{"compound": "ScLaPt2Al2", "space_group": "No. 164", "system": "P = 12 GPa", "method": "HSE06", "density of states within about 0.2 eV of the Fermi level [states/eV per atom]": 0.406}
{"compound": "CdCl3", "space_group": "No. 5", "method": "GW (G0W0 from HSE06)", "computed band gap [eV]": 6.22}
{"compound": "Ag2ZnIn", "space_group": "No. 65", "method": "PBEsol+SOC", "density of states within about 0.2 eV of the Fermi level [states/eV per atom]": 0.273, "mean Fermi velocity [10⁵ m/s]": 10.62}
{"compound": "TaV5C3", "space_group": "No. 146", "method": "PBEsol", "volume [Å³/atom]": 11.1}